DFT results

crystal  space group  case  theory  result
ordered FeSe0.5Te0.5  Pmmn  (100) face, slab thickness = 5.8 Å  vdW-DF-cx  density of states within about 0.2 eV of the Fermi level 1.009 states/eV per atom; spin polarisation near the Fermi level -44.41 %; largest spin moment on one atom 1.680 μB
Pt-Cu compound PtCu3  C2/m  (010) face, slab thickness = 4.1 Å  r²SCAN+rVV10  density of states within about 0.2 eV of the Fermi level 0.442 states/eV per atom
ReSSe  P-3m1  sheet, 4 layers  DFT (LDA)  density of states within about 0.2 eV of the Fermi level 0.652 states/eV per atom
CuScAsCl  R3m  sheet, 3 layers  optB88-vdW  density of states within about 0.2 eV of the Fermi level 0.945 states/eV per atom